With PBEsol ΔSCF on r²SCAN+rVV10 geometries, we obtain for an O atom (in Cl4MoO; bonded to Mo, and to Si of the surface) of reacted MoOCl4 (inserted into a surface Si-O bond) on dried amorphous SiO2, with strained, exposed Si and 1.4 free OH per nm² (coverage 0.69 per nm²) (remark: its lab check passed, but had no case like this; one small patch, and a learned potential made the glass; the surface is metastable, as it has a lower form; other products may be lower) an O 1s core-level binding energy (CLBE, from the surface's pre-adsorption vacuum level, aligned to one measured peak) of 537.58 eV and an O 1s binding energy shift relative to the substrate peak of -0.60 eV.